Computed values

* Sc2Ni12P7 [P-6]: r2SCAN highest vibration at Γ, without the longitudinal shift 436 cm⁻¹, lowest optical vibration 83 cm⁻¹, frequency of Sc in step with its own copies 203.5 cm⁻¹
* BaTi2Nb2O6 [P4/mmm]: r2SCAN highest vibration at Γ, without the longitudinal shift 622 cm⁻¹
* PdZrF6 [R-3]: r2SCAN highest vibration at Γ, without the longitudinal shift 618 cm⁻¹, share of the strongest infrared line in the strength of all 51 %, strength of the strongest infrared line 1677 km/mol per formula unit, strength per volume of all the infrared lines 26.64 km/mol per Å³, frequency of the strongest infrared line 468 cm⁻¹
* Na5Cu3HAs4O16 [P-1]: r²SCAN+U highest vibration at Γ, without the longitudinal shift 1419 cm⁻¹